am-InGaZnO4, O atom (neighbours Ga at 1.85 Å (which has 4 O), Ga at 1.92 Å (5 O), Zn at 1.93 Å (4 O)), defect-free, quenched sample 4, 1 eV broadening, energy scale calibrated to ZnO's measured peak
functional: r2SCAN with half a core hole
remark: such values missed their lab check; a learned potential made the glass
oxygen K-edge XAS onset (0.25 Mb cross-section threshold): 532.60 eV
O K-edge XAS centroid (528–548 eV): 539.18 eV
oxygen K-edge absorption peak energy (1st of 3 peaks): 535.5 eV
absorption peak position E_peak at the O K edge (peak 2 of 3): 537.0 eV
energy of the 3rd of 3 peaks in the O K-edge XAS spectrum: 541.2 eV